Computed values

According to LDA, Al<sub>2</sub>In<sub>2</sub>AsBi<sub>3</sub> (space group Pmm2, no. 25) has a Hill shear modulus of 23.39 GPa, a VRH-averaged elastic modulus E of 60.25 GPa, a highest Γ-point phonon frequency of the simulation cell of 317.6 1/cm, a ν (Hill average) of 0.288, an aggregate compressional wave velocity V<sub>P</sub> of 3.459 km s⁻¹ and a shear sound speed (polycrystalline) of 1.888 km s⁻¹.
According to PBE0-1/3, Co4As4SeS3 (space group R3) has a Hill shear modulus of 124.5 GPa, a VRH-averaged elastic modulus E of 286.7 GPa, an elastic stiffness constant C<sub>11</sub> of 301.5 GPa, an elastic stiffness constant C<sub>12</sub> of 53.57 GPa, an elastic stiffness constant C<sub>13</sub> of 61.53 GPa and an elastic stiffness constant C<sub>33</sub> of 277.1 GPa.
At the PET-MAD-S 1.6 (machine-learned potential) level, Mg<sub>2</sub>SrP<sub>2</sub>O<sub>8</sub> (space group P-3, no. 147) shows a Hill shear modulus of 28.77 GPa, a VRH-averaged elastic modulus E of 77.18 GPa, an elastic stiffness constant C<sub>11</sub> of 124.4 GPa, an elastic stiffness constant C<sub>12</sub> of 61.40 GPa, an elastic stiffness constant C<sub>13</sub> of 58.84 GPa and an elastic stiffness constant C<sub>33</sub> of 121.7 GPa.
At the PET-OMat-S (machine-learned potential) level, Al<sub>2</sub>Ga<sub>2</sub>BSb<sub>5</sub> (space group R3m, no. 160) shows a Hill shear modulus of 29.83 GPa, a VRH-averaged elastic modulus E of 75.14 GPa, an elastic stiffness constant C<sub>11</sub> of 92.17 GPa, an elastic stiffness constant C<sub>12</sub> of 31.64 GPa, an elastic stiffness constant C<sub>13</sub> of 28.20 GPa and an elastic stiffness constant C<sub>33</sub> of 108.5 GPa.
According to MACE-MPA-0 (machine-learned potential), NiPdFe<sub>2</sub>Mn<sub>2</sub> (space group P2/m, no. 10) has a Hill shear modulus of 69.40 GPa, a VRH-averaged elastic modulus E of 169.2 GPa, a ν (Hill average) of 0.219, an aggregate compressional wave velocity V<sub>P</sub> of 4.738 km s⁻¹, a shear sound speed (polycrystalline) of 2.843 km s⁻¹ and a Debye temperature Θ<sub>D</sub> from the average sound velocity of 403.9 K.
At the r2SCAN level, RhNiSi<sub>4</sub> (space group P4/mmm, no. 123) shows a Hill shear modulus of 54.55 GPa, a VRH-averaged elastic modulus E of 148.0 GPa, a highest Γ-point phonon frequency of the simulation cell of 432.3 1/cm, a ΔE<sub>mix</sub> vs. Fm-3m NiSi<sub>2</sub> and Fm-3m RhSi<sub>2</sub> of -29.15 meV/atom, a ν (Hill average) of 0.357 and an aggregate compressional wave velocity V<sub>P</sub> of 6.707 km s⁻¹.
According to MACE-MPA-0 (machine-learned potential), TiRuPtCu (space group Pmmm) has a Hill shear modulus of 87.48 GPa, a VRH-averaged elastic modulus E of 231.4 GPa, a ν (Hill average) of 0.323, an aggregate compressional wave velocity V<sub>P</sub> of 5.265 km s⁻¹, a shear sound speed (polycrystalline) of 2.695 km s⁻¹ and a Debye temperature Θ<sub>D</sub> from the average sound velocity of 372.5 K.
According to HSE06, BaPbCu4O6 (space group C2/m) has a Hill shear modulus of 42.29 GPa, a VRH-averaged elastic modulus E of 111.1 GPa, a highest Γ-point phonon frequency of the simulation cell of 596.9 1/cm, a ν (Hill average) of 0.314, an aggregate compressional wave velocity V<sub>P</sub> of 4.822 km s⁻¹ and a shear sound speed (polycrystalline) of 2.513 km s⁻¹.
According to PET-MAD-S 1.6 (machine-learned potential), ordered Si<sub>0.5</sub>Ge<sub>0.125</sub>Sn<sub>0.375</sub> (space group P2, no. 3) has a Hill shear modulus of 34.91 GPa, a VRH-averaged elastic modulus E of 88.27 GPa, a ν (Hill average) of 0.264, an estimated Vickers hardness (empirical correlation) of 5.272 GPa, an aggregate compressional wave velocity V<sub>P</sub> of 4.979 km s⁻¹ and a shear sound speed (polycrystalline) of 2.819 km s⁻¹.
At the PBEsol level, YHOSe (space group P2<sub>1</sub>/m, no. 11) shows a Hill shear modulus of 26.98 GPa, a VRH-averaged elastic modulus E of 71.29 GPa, a ν (Hill average) of 0.321, an aggregate compressional wave velocity V<sub>P</sub> of 4.653 km s⁻¹, a shear sound speed (polycrystalline) of 2.390 km s⁻¹ and a Debye temperature Θ<sub>D</sub> from the average sound velocity of 314.6 K.
At the PET-OMAD-S (machine-learned potential) level, GaAlIn4As4Sb2 (space group P1) shows a Hill shear modulus of 25.03 GPa, a VRH-averaged elastic modulus E of 64.71 GPa, a highest Γ-point phonon frequency of the simulation cell of 328.0 1/cm, a ΔE<sub>mix</sub> vs. Cm In<sub>2</sub>AlAs<sub>2</sub>Sb and Cm In<sub>2</sub>GaAs<sub>2</sub>Sb of 0.324 meV/atom, a ν (Hill average) of 0.293 and an estimated Vickers hardness (empirical correlation) of 3.780 GPa.
At the PET-OMAD-S+D3(BJ) (machine-learned potential) level, Ag2GaAlO4 (space group P-6m2) shows a Hill shear modulus of 52.81 GPa, a VRH-averaged elastic modulus E of 143.2 GPa, an elastic stiffness constant C<sub>11</sub> of 279.2 GPa, an elastic stiffness constant C<sub>12</sub> of 89.21 GPa, an elastic stiffness constant C<sub>13</sub> of 78.27 GPa and an elastic stiffness constant C<sub>33</sub> of 480.3 GPa.